With r²SCAN+rVV10, we obtain for the calcium cadmium zinc selenide CaCd₂ZnSe₄ (space group I4̄, No. 82) a density of 4.75 g/cm³, an energy above competing phases of 120 meV/atom and a cohesive energy of 3.21 eV/atom.
With r²SCAN, we obtain for the Sc-Co compound Sc₆Co₅ (space group Immm, No. 71) a largest atomic moment of 1.21 μB, a magnetisation of 0.00 T, a size of the spin polarisation at Fermi level of 0.00 % and a lead of parallel spins over the best other order of -45 meV per magnetic atom.
With strained cells' levels (r²SCAN, without spin-orbit coupling), we obtain for ordered InSe₀.₇₅S₀.₂₅ (space group Cm, No. 8) (temperature: 600, bands: hse06, carriers: holes, doping: 19) a holes' deformation potential of 2.6 eV.
With r²SCAN, we obtain for the (100) surface of ZnBeO2 (space group Pna21) an ionization potential of 6.42 eV.
With r²SCAN+U, we obtain for the manganese oxide Mn₅O₈ (space group C2/m, No. 12) a net moment of 0.00 μB per atom.
With r²SCAN, we obtain for GdSbTe3 (space group R3m) a volume of 34.9 Å³ per atom.
With Boltzmann equation in r²SCAN, we obtain for scheelite-type strontium tungstate a share of the lattice thermal conductivity that is tunnelling between modes at 300 K by the Boltzmann equation in r2SCAN of 8.04 %, a ratio of the best direction's lattice thermal conductivity to the worst's at 300 K by the Boltzmann equation in r2SCAN of 1.05, a lattice thermal conductivity in its worst direction at 300 K by the Boltzmann equation in r2SCAN of 3.02 W/(m K), a mean width of the phonons, as a share of their frequency, at 300 K by the Boltzmann equation in r2SCAN of 2.24 %, a mean lattice thermal conductivity at 300 K by the Boltzmann equation in r2SCAN of 3.12 W/(m K) and a mean lattice thermal conductivity in r2SCAN at 300 K in grains of 20 nm of 1.69 W/(m K). Experiment gives it a thermal conductivity of 3 W/(m K) (single crystal, 298 K).
With GGA-PBEsol, we obtain for a rhombohedral nickel carbide(011̄2) slab (without spin polarization) a work function of 4.76 eV.
With HSE, we obtain for Ge8Te7S (space group R3m) a theoretical band gap with spin-orbit coupling of 0.54 eV.
With r²SCAN+U, we obtain for the bismuth nickel oxide Bi₂NiO₆ (space group P3̄1m, No. 162) a net moment of 0.00 μB per atom.
With r²SCAN, we obtain for Ca3UO6 (space group P21/c) a bulk modulus of 113 GPa.
Calculations on the barium gadolinium molybdenum oxide Ba₂GdMoO₆ (space group C2/m, No. 12) with r²SCAN+U with the gap of HSE06, with independent particles yield a film's extinction coefficient k at 248 nm of 0.75 and a film's refractive index n at 248 nm of 2.39.
Calculations on the Fe-Co-Ga compound FeCo₄Ga (space group C2/m, No. 12) with r²SCAN, with independent particles yield a film's extinction coefficient k at 193 nm of 1.70 and a film's refractive index n at 193 nm of 1.85.
Calculations on βII-lithium iron silicate with r²SCAN+U (remark: without LO-TO splitting) yield a top optical phonon of 926 cm⁻¹.
With r²SCAN, we obtain for the (100) surface of zinc zirconium oxide Zn₂ZrO₄ (space group C2/m, No. 12) an ionization potential of 6.30 eV.
Calculations on the Ta-Mo compound TaMo₄ (space group I4/mmm, No. 139) with r²SCAN yield a bulk modulus of 261 GPa.
Calculations on Sr2SiSe2S2 (space group Ama2) with full matrix elements in PBEsol, on HSE06's bands yield an electron mobility from full matrix elements of 24 cm²/(V s) and a hole mobility from full matrix elements of 10 cm²/(V s).
Calculations on ψ-In₂Au₃ with vdW-DF-cx yield a density of 13.07 g/cm³, an energy above competing phases of 40 meV/atom and a states at Fermi level of 0.27 per eV per atom.
Calculations on the thallium mercury telluride Tl₂Hg₅Te₈ (space group I4̄m2, No. 119) with r²SCAN+rVV10 yield a density of 7.64 g/cm³, an energy above competing phases of 32 meV/atom, a cohesive energy of 2.05 eV/atom and a states at Fermi level of 0.01 per eV per atom.
Calculations on the Li-Zr-In compound LiZr₃In₄ (space group P4/mmm, No. 123) with r²SCAN+rVV10 yield a shear modulus of 51 GPa and a Young's modulus of 127 GPa.
With r²SCAN, with a whole hole, we obtain for KCuO2 (space group Cmcm) (element: O, hole: whole) a first inflection of the O K edge with a whole hole of 528.6 eV, a first peak of the O K edge with a whole hole of 529.0 eV, a cross-section at the first peak of the O K edge with a whole hole of 1.101 Mb and a tallest peak of the O K edge with a whole hole of 529.0 eV.
With r²SCAN, we obtain for a HgBeSi₂Sb₄(100) slab (space group I4̄, No. 82) an ionization potential of 4.81 eV.
With r²SCAN, we obtain for ordered Zr₀.₅Ti₀.₅N (space group R3̄m, No. 166) an energy of formation of -1.89 eV per atom.
Calculations on the copper magnesium bromide Cu₂MgBr₄ (space group I4̄2m, No. 121) with HSE yield a theoretical least direct gap of 3.14 eV, a density of 4.07 g/cm³ and an energy above competing phases of 33 meV/atom.
Calculations on GaZnPS (space group R3m, No. 160) with r²SCAN yield a lattice thermal conductivity along a at 300 K by the Boltzmann equation in r2SCAN of 30.34 W/(m K), a lattice thermal conductivity along b at 300 K by the Boltzmann equation in r2SCAN of 30.34 W/(m K), a lattice thermal conductivity along c at 300 K by the Boltzmann equation in r2SCAN of 33.00 W/(m K), a free path beyond which half of the heat is carried at 300 K by the Boltzmann equation in r2SCAN of 411.1 nm, a mean lattice thermal conductivity with one isotope of each element at 300 K by the Boltzmann equation in r2SCAN of 32.65 W/(m K) and a share of the heat-carrying phonons' scattering that is by four-phonon collisions at 300 K by the Boltzmann equation in r2SCAN of 10.2 %.
Calculations on an InNaSi₂O₆ clinopyroxene(100) slab with r²SCAN+rVV10 yield a surface energy of 1.35 J/m².
Calculations on ordered ScSb₀.₅P₀.₅ (space group P6₃/mmc, No. 194) with r²SCAN yield a net moment of 0.00 μB per atom.
With Boltzmann equation in PET-MAD, on a structure that the potential relaxed and DFT didn't, we obtain for orthorhombic calcium titanate (temperature: 300) a mean lattice thermal conductivity at 300 K by the Boltzmann equation in a learned potential of 4.52 W/(m K), a lattice thermal conductivity in its best direction at 300 K by the Boltzmann equation in a learned potential of 4.61 W/(m K), a lattice thermal conductivity in its worst direction at 300 K by the Boltzmann equation in a learned potential of 4.41 W/(m K), a ratio of the best direction's lattice thermal conductivity to the worst's at 300 K by the Boltzmann equation in a learned potential of 1.05, a mean lattice thermal conductivity with one isotope of each element at 300 K by the Boltzmann equation in a learned potential of 4.54 W/(m K) and a mean width of the phonons, as a share of their frequency, at 300 K by the Boltzmann equation in a learned potential of 4.60 %. In experiments on CaTiO3 (Pnma), the thermal conductivity is 0.0439 W/(cm K) (335.2 K).
With Boltzmann equation in r²SCAN, we obtain for 8H hexagonal perovskite TaCrBa₂O₆ (remark: without scattering by spins) a ratio of the lattice thermal conductivity in r2SCAN at 300 K in the best direction to that in the worst of 1.07, a lattice thermal conductivity in r2SCAN at 300 K in the worst direction of 5.54 W/(m K) and a mean lattice thermal conductivity at 300 K by the Boltzmann equation in r2SCAN of 5.80 W/(m K).
With r²SCAN+rVV10, we obtain for the (123) surface of RbReO₄ (rubidium perrhenate) (space group I4₁/a, No. 88) a surface energy of 0.34 J/m².
Calculations on RaTa7O9 (space group P4/mmm) with r²SCAN yield a density of 12.34 g/cm³, an energy above competing phases of 31 meV/atom, a cohesive energy of 7.34 eV/atom and a states at Fermi level of 0.16 per eV per atom.
Calculations on the scandium indium sulfide ScIn₃S₆ (space group R3, No. 146) with G₀W₀@r²SCAN (with r²SCAN's spin-orbit coupling added) yield a theoretical excess of the least direct gap over the band gap by G0W0 with spin-orbit coupling of 0.13 eV.